Simulation summary

r2SCAN gives PrPd2Si2 (space group I4/mmm) a bulk modulus K of 134 GPa.

r2SCAN+rVV10 gives the fcc Au(111)/cubic InAs(111)A interface (remark: this method failed a lab check: work of separation) an ideal work of separation of 1.37 J/m².

r2SCAN+rVV10 gives the CsCl-type ThTe(110)/antifluorite K₂S(110) interface, lattice match 2 (remark: this method failed a lab check: work of separation) an ideal work of separation of 0.974 J/m².

r2SCAN+rVV10 gives the pyrochlore Ca₂Ta₂O₇(110)/pyrochlore Ca₂Nb₂O₇(110) interface an ideal work of separation of 2.97 J/m², a shortest interfacial contact distance of 1.86 angstrom and a dipole potential step across the interface of 0.0390 eV.

dielectric-dependent PBE0 predicts that amorphous Si0.6Al0.4O1.8 on 4H-SiC (remark: a learned potential made the glass) has a theoretical E_g,ins of 8.71 eV.

r2SCAN+rVV10 with HSE06 band edges predicts that hexagonal C(0001) on top of rhombohedral MoS₂(0001) (remark: this method failed a lab check: a barrier's change between two metals on one substrate) has an n-type Schottky barrier of 0.319 eV and a p-type Schottky barrier of 1.09 eV.

r2SCAN+rVV10 gives Fm-3m TbTe(100) on R3m BaTiO3(11-20) (remark: this method failed a lab check: work of separation) an ideal work of separation of 1.34 J/m².

r2SCAN+rVV10 gives the orthorhombic RbO(001)/rock-salt MgO(100) interface an ideal work of separation of 0.162 J/m², a shortest interfacial contact distance of 3.46 angstrom and a dipole potential step across the interface of 0.364 eV.

r2SCAN+rVV10 with HSE06 band edges predicts that fcc Ag(110) on top of orthorhombic InPO₄(112), lattice match 2 (remark: this method failed a lab check: a barrier's change between two metals on one substrate) has an n-type Schottky barrier of 1.16 eV and a p-type Schottky barrier of 3.37 eV.

r2SCAN+rVV10 gives I4mm Pb2ZrTiO6(100) [perovskite (110)] on Fm-3m Rb2Se(110) an ideal work of separation of 0.921 J/m², a shortest interfacial contact distance of 2.71 angstrom and a dipole potential step across the interface of 1.83 eV.

r2SCAN+rVV10 predicts that the cubic MgPd(110)/tetragonal Si₃Ge(112) [diamond structure (110)] interface (remark: this method failed a lab check: work of separation) has an ideal work of separation of 2.50 J/m².

r2SCAN+rVV10 predicts that the HfO₂(010) [Pbca]/pyroxene-type BiGaO₃(100) interface, lattice match 3 has an ideal work of separation of 2.61 J/m², a shortest interfacial contact distance of 1.88 angstrom and a dipole potential step across the interface of 0.447 eV.

r2SCAN+rVV10 gives the cubic GaAs(110)/orthorhombic Sb₂S₃(100) interface an ideal work of separation of 0.298 J/m², a shortest interfacial contact distance of 2.54 angstrom and a dipole potential step across the interface of 0.811 eV.

r2SCAN+rVV10 with HSE06 band edges gives a tetragonal BaZrN₂(001)/orthorhombic BaTiO₃(100) heterostructure, lattice match 3 an E_v(BaZrN₂) - E_v(BaTiO₃) of 2.94 eV and an E_c(BaZrN₂) - E_c(BaTiO₃) of 1.41 eV.

r2SCAN predicts that Y3Mo on amorphous SiO2 (remark: a learned potential made the glass) has an eWF of 3.07 eV and a separated-electrode WF of 2.84 eV.

r2SCAN+rVV10 gives the L12 Ni₃Si(111)/hexagonal Ru(0001) interface an ideal work of separation of 4.54 J/m², a shortest interfacial contact distance of 2.43 angstrom and a Φ(Ni₃Si) − Φ(Ru) of 0.160 eV.

r2SCAN+rVV10 predicts that 1L PbI₂/CoSi₂(110) has an unrelaxed work of separation W_sep of 0.254 J/m², a vertical separation d_z at the interface of 3.49 angstrom, a WF of the contact of 4.98 eV and a change in vacuum level upon adsorption of the 2D material of -0.322 eV.

r2SCAN+rVV10 gives the trigonal AgScSe₂(101̄4)/cubic Si(100) interface, lattice match 3 a shortest interfacial contact distance of 2.42 angstrom.

r2SCAN+rVV10 with HSE06 band edges predicts that bcc Na(100) on top of orthorhombic SrCaSi(001), lattice match 3 (remark: this method failed a lab check: a barrier's change between two metals on one substrate) has an n-type Schottky barrier of 0.235 eV and a p-type Schottky barrier of 0.606 eV.

r2SCAN+rVV10 gives Fd-3m HfW2(111) on P63/mmc Nb2AlC(0001) an ideal work of separation of 6.51 J/m², a shortest interfacial contact distance of 2.83 angstrom and a Φ(HfW₂) − Φ(Nb₂AlC) of 0.266 eV.

r2SCAN+rVV10 predicts that the cubic YB₁₂(100)/cubic ZnS(100) interface, lattice match 2 (remark: this method failed a lab check: work of separation) has an ideal work of separation of 1.41 J/m².

r2SCAN+rVV10 with HSE06 band edges predicts that a rhombohedral AlF₃(011̄2)/β-TeO₃(011̄2) heterostructure has an E_v(AlF₃) - E_v(TeO₃) of -1.59 eV and an E_c(AlF₃) - E_c(TeO₃) of 6.01 eV.

r2SCAN predicts that L12 hafnium trialuminide has a theoretical density of 6.43 g/cm³, an E_coh of 4.69 eV per atom and a density of states at the Fermi level of 0.41 per eV per atom. In experiments on HfAl3 (I4/mmm), the density is 6.31 g/cm³ (X-ray).

r2SCAN+rVV10 predicts that P63/mmc PdTe(10-10) on R-3m NaN3(01-12) (remark: this method failed a lab check: work of separation) has an ideal work of separation of 0.255 J/m².